Formula & Case & Theory & Remark & Result \\
\hline
conversion of adsorbed (CH$_{3}$)$_{3}$CN and adsorbed oxygen into adsorbed CH$_{3}$C(CH$_{2}$)(CH$_{3}$)N and adsorbed OH on Mo(321) & - & harmonic transition-state theory on RPBE//rev-vdW-DF2 & - & log10 of the forward rate constant in s⁻¹ (200 °C, per site at unit coverages) -4.7; log10 of the forward rate constant in s⁻¹ (300 °C, per site at unit coverages) -1.8; log10 of the forward rate constant in s⁻¹ (400 °C, per site at unit coverages) 0.2; log10 of the backward rate constant in s⁻¹ (300 °C, per site at unit coverages) 1.8 \\
CHCHCHCHC* → CCHCHCHC* + H* on Ru(0001) & - & harmonic transition-state theory on r²SCAN+rVV10//rev-vdW-DF2 & the same calculation in rev-vdW-DF2 missed its lab check on barriers & log10 of the forward rate constant in s⁻¹ (200 °C) 12.4; log10 of the forward rate constant in s⁻¹ (300 °C) 12.5; log10 of the forward rate constant in s⁻¹ (400 °C) 12.7; log10 of the backward rate constant in s⁻¹ (300 °C, per site at unit coverages) 7.9 \\
decomposition of chemisorbed or physisorbed CH$_{3}$OH to surface-bound CH$_{3}$O and H on Al/Ni-terminated NiAl(110) & - & harmonic transition-state theory on r²SCAN+rVV10//rev-vdW-DF2 & the same calculation in rev-vdW-DF2 missed its lab check on barriers & log10 of the forward rate constant in s⁻¹ (200 °C) 8.2; log10 of the forward rate constant in s⁻¹ (300 °C) 8.9; log10 of the forward rate constant in s⁻¹ (400 °C) 9.4; log10 of the backward rate constant in s⁻¹ (300 °C, per site at unit coverages) 2.5; log10 of the reaction probability per collision from the gas (300 °C) -0.5 \\
the reaction N2H4* → 2 NH2* on Rh(111) precovered with 4.0 NH per nm² & 1.01 nm² cell & harmonic transition-state theory on RPBE//rev-vdW-DF2 & - & log10 of the forward rate constant in s⁻¹ (200 °C) 6.3; log10 of the forward rate constant in s⁻¹ (300 °C) 7.3; log10 of the forward rate constant in s⁻¹ (400 °C) 8.1; log10 of the backward rate constant in s⁻¹ (300 °C, per site at unit coverages) 0.1 \\
the reaction Hf(N(CH3)2)2(NH)* → Hf(HN(CH3)2)(N(CH3)2)N* on Hf/N-terminated HfN(100) & - & harmonic transition-state theory on r²SCAN+rVV10//rev-vdW-DF2 & the same calculation in rev-vdW-DF2 missed its lab check on barriers; the program warned about an electronic state & log10 of the forward rate constant in s⁻¹ (200 °C) -7.2; log10 of the forward rate constant in s⁻¹ (300 °C) -3.5; log10 of the forward rate constant in s⁻¹ (400 °C) -0.9; log10 of the backward rate constant in s⁻¹ (300 °C) 8.2 \\
H atom transfer from adsorbed CH$_{3}$C(CH$_{2}$)OH to the Al-terminated RuAl(100) surface, leaving CH$_{3}$C(CH)OH* & - & harmonic transition-state theory on RPBE//rev-vdW-DF2 & - & log10 of the forward rate constant in s⁻¹ (200 °C) 0.1; log10 of the forward rate constant in s⁻¹ (300 °C) 2.5; log10 of the forward rate constant in s⁻¹ (400 °C) 4.3; log10 of the backward rate constant in s⁻¹ (300 °C, per site at unit coverages) 2.3; log10 of the reaction probability per collision from the gas (300 °C) -10.9 \\
the reaction SiCl2F* → SiCl2* + F* on Si-terminated MnP-type RhSi(011) (axes b < a < c) & - & harmonic transition-state theory on r²SCAN+rVV10//rev-vdW-DF2 & the same calculation in rev-vdW-DF2 missed its lab check on barriers & log10 of the forward rate constant in s⁻¹ (200 °C) 9.2; log10 of the forward rate constant in s⁻¹ (300 °C) 9.8; log10 of the forward rate constant in s⁻¹ (400 °C) 10.2; log10 of the backward rate constant in s⁻¹ (300 °C, per site at unit coverages) 5.3 \\
the reaction CHCHCHCHCH* → CHCHCCHCH* + H* on Al-terminated θ-CuAl2(001) & - & harmonic transition-state theory on rev-vdW-DF2 & this method missed its lab check on barriers & log10 of the forward rate constant in s⁻¹ (200 °C) 3.8; log10 of the forward rate constant in s⁻¹ (300 °C) 5.5; log10 of the forward rate constant in s⁻¹ (400 °C) 6.8; log10 of the backward rate constant in s⁻¹ (300 °C, per site at unit coverages) 5.3 \\